BeLiKTe₂ (space group P3m1) by LAK -> volume per atom 27.9 Å^3/atom
SnPbGe2Te6 (space group P312), +1% biaxial strain in the (0001) plane by r²SCAN+rVV10 -> softest optical mode frequency at q = 0 (negative if unstable) 25.06 1/cm
ordered Sn₀.₅Ge₀.₁₂₅Si₀.₃₇₅ (space group R3m) by MS2 -> formation energy per atom 0.21 eV atom⁻¹
Cd₄SSeTe₂ (space group R3m), biaxial ε_∥ = +0.5%, (0001) plane by Stillinger-Weber (force field) (remark: without LO-TO splitting) -> highest optical phonon frequency at Γ 341 1/cm
AgSn2 (space group R-3m) by DFT (PBEsol) -> electronic density of states near the Fermi level (within about 0.2 eV) 0.526 states/eV per atom, directionally averaged bare plasma frequency 8.273 eV, ab-plane unscreened plasma frequency 8.392 eV, free-carrier plasma energy in the c direction 8.032 eV, bulk resistivity × MFP, directional mean 8.755 10⁻¹⁶ Ω m², resistivity–mean free path product in the basal plane 8.526 10⁻¹⁶ Ω m²
Ag₃RuY₄ (space group P4/mmm) by r²SCAN+rVV10 -> volume per atom 22.4 Å^3/atom
Pt2SeS3 (space group P-3m1) by rev-vdW-DF2 -> volume per atom 19.5 Å^3/atom
NiSc₂Mg₂ (space group I4/mmm), biaxial ε_∥ = -2%, (001) plane by DFT (PBEsol) (remark: without LO-TO splitting) -> highest optical phonon frequency at Γ 269 1/cm
Al₃PAs₂ (space group I-4m2), biaxial ε_∥ = +0.8%, (110) plane by DFT (r2SCAN) (remark: without LO-TO splitting) -> highest optical phonon frequency at Γ 432 1/cm
B₂Al₄AsSb₅ (space group P3m1), [0001]–[1-100] shear strain: +6.75% by PET-OMAD-S (machine-learned potential) -> softest optical mode frequency at q = 0 (negative if unstable) 29.34 1/cm
CuRuNb (space group I4mm) by DFT (r2SCAN) -> formation energy per atom -0.13 eV atom⁻¹
CuInCa₂P₂ (space group P-6m2) by PBEsol+D3 -> formation energy per atom -0.56 eV atom⁻¹
TaLu₂KO₆ (space group C2/m) by r²SCAN+D3(BJ) -> ε_∞ (isotropic average) 3.797, static refractive index n(0) averaged over directions 1.948
Ba4TeS3 (space group Pm-3m) by hybrid DFT (HSE06) (remark: doubtful: it includes the strain energy of another functional's geometry) -> mixing energy relative to BaTe and BaS in the Fm-3m structure 76.14 meV per atom
CuPt₃ (space group I4/mmm) by DFT (r2SCAN) -> room-temperature resistivity 23.9 μΩ·cm
NaLi2MoF6 (space group R-3), -1.5% uniaxial strain along [0001] by LC-ωPBE -> highest spin moment of any atom 2.027 Bohr magnetons, elastic strain energy 0.678 meV per atom, uniaxial stress σ (positive in tension) -1.157 GPa
ordered Cd₁.₅Zn₀.₅In (space group P4/mmm) by WC+SOC -> electronic density of states near the Fermi level (within about 0.2 eV) 0.384 states/eV per atom
MgCdSSe (space group R3m), biaxial ε_∥ = +1.5%, (0001) plane by DFT (r2SCAN) -> calculated smallest direct gap 1.738 eV
SnCa₂F₈ (space group C2/m) by hybrid DFT (HSE06) -> calculated VBM–CBM gap 7.17 eV
MgAgCl3 (space group R-3) by DFT (r2SCAN) -> softest optical mode frequency at q = 0 (negative if unstable) 39.27 1/cm, ε_∞ (isotropic average) 3.262, static refractive index n(0) averaged over directions 1.806, extraordinary minus ordinary refractive index -0.007
ZrSnNa₂Se₃S (space group Pm) by hybrid DFT (HSE06) -> formation energy per atom -1.21 eV atom⁻¹
Zn₃TeS₂ (space group I2₁2₁2₁) by MACE-MPA-0 (machine-learned potential) -> volume per atom 21.0 Å^3/atom
B₂NP (space group P-4m2) by PET-OMat-S (machine-learned potential) -> volume per atom 8.8 Å^3/atom
GaLi₃ (space group Fm-3m) by DFT (PBEsol) -> formation energy per atom -0.21 eV atom⁻¹